DFT results

compound & space group & case & theory & electronic DOS in a window of about ±0.4 eV centered on the Fermi energy [states/eV per atom] & spin polarization ratio near the Fermi energy [%] & cell spin magnetic moment [μB] & maximum atom-resolved spin moment [μB] \\
\hline
SrMnNiGe2 & I-4m2 & neutral Mn vacancy, 25-atom cell & r²SCAN & 0.487 & 14.81 & 12.54 & 3.619 \\